Calculations on YNi3ZnAl (P2/m) with BLYP yield a formation energy per atom of -0.6 eV/atom.

With PBEsol, we obtain for Ag2GeSiS4 (No. 42) a formation energy per atom of -0.3 eV/atom.

With r²SCAN, we obtain for MgZr3Cu2NiAl2 (No. 38) a formation energy per atom of -0.4 eV/atom.

With r²SCAN, we obtain for CdB2ZrS3O3 (P1) a formation energy per atom of -1.8 eV/atom.

Calculations on AgCuIn4 (No. 123) with WC (remark: doubtful: it includes the strain energy of another functional's geometry) yield a formation energy per atom of 0.0 eV/atom.

With r²SCAN, we obtain for ScIrFeGa (No. 216) a formation energy per atom of -0.4 eV/atom.

Calculations on Ti2Si3C5 (No. 156) with MACE-MPA-0 (machine-learned potential) yield a formation energy per atom of -0.1 eV/atom.

Calculations on PtTe (No. 160) with r²SCAN yield a formation energy per atom of -0.3 eV/atom.

Calculations on Ge3C (Imm2) with LDA (remark: doubtful: it includes the strain energy of another functional's geometry) yield a formation energy per atom of 0.7 eV/atom.

With optB86b-vdW, we obtain for Li2BaSiS4 (No. 121) a formation energy per atom of -1.6 eV/atom.

With r²SCAN, we obtain for CoAuP (P4/nmm) a formation energy per atom of -0.1 eV/atom.

Calculations on HfZrGe2O8 (I-4m2) with r2SCAN+D3(BJ)-ATM yield a formation energy per atom of -2.8 eV/atom.

Calculations on CdSnAsSb (I212121) with PET-MAD-S 1.6 (machine-learned potential) yield a formation energy per atom of -0.1 eV/atom.

With r²SCAN, we obtain for TiTaNbAl (No. 216) a formation energy per atom of -0.2 eV/atom.

With PET-OMat-S (machine-learned potential), we obtain for CsAuTeSe2 (C2/c) a formation energy per atom of -0.5 eV/atom.

With PBEsol+D3(BJ), we obtain for mercury sulfide (HgS) (No. 136) a formation energy per atom of -0.2 eV/atom. In the lab, HgS (phase not stated) shows a formation enthalpy of -58.2 kJ/mol, or -0.302 eV/atom (298 K).

Calculations on La2PdCu (No. 38) with mBEEF (remark: doubtful: it includes the strain energy of another functional's geometry) yield a formation energy per atom of -0.6 eV/atom.

With HSE06, we obtain for TiPt4 (No. 87) a formation energy per atom of -0.7 eV/atom.

Calculations on Sr3ZnCuO5 (Imm2) with vdW-DF2 yield a formation energy per atom of -2.6 eV/atom.

With optB88-vdW, we obtain for Y4AlGaN6 (No. 12) a formation energy per atom of -1.6 eV/atom.

Calculations on PtAu2Cu9 (No. 164) with HSE06 yield a formation energy per atom of -0.1 eV/atom.

Calculations on chalcopyrite CdSiSb2 with PET-OMat-S (machine-learned potential) yield a formation energy per atom of 0.1 eV/atom.

With HSE06, we obtain for SnGeSi6 (No. 146) (remark: doubtful: it includes the strain energy of another functional's geometry) a formation energy per atom of 0.2 eV/atom.

With r²SCAN, we obtain for PdNiSn4 (No. 166) a formation energy per atom of -0.2 eV/atom.